With harmonic transition-state theory on rev-vdW-DF2, we obtain for cyclo[C(C(CH)(CH3))CHCHC(CH2)CHCH]_ad → cyclo[C(C(C)(CH3))CHCHC(CH2)CHCH]_ad + H_ad on the (10-11) surface of Ru (remark: this method missed its lab check on barriers) a log10(k_1/s⁻¹), forward step, T = 200 °C of 9.2, a log10(k_1/s⁻¹), forward step, T = 300 °C of 9.8, a log10(k_1/s⁻¹), forward step, T = 400 °C of 10.3 and a log10(k_rev/s⁻¹) at 300 °C, per site at unit coverages of 6.4.
Calculations on the surface step MoO2I2* + Al* → MoO2I* + AlI* on the (110) face of molybdenum with harmonic transition-state theory on RPBE//rev-vdW-DF2 yield a log10 of the forward rate constant in s⁻¹ at 200 °C, per site at unit coverages of 5.3, a log10 of the forward rate constant in s⁻¹ at 300 °C, per site at unit coverages of 6.6 and a log10 of the forward rate constant in s⁻¹ at 400 °C, per site at unit coverages of 7.5.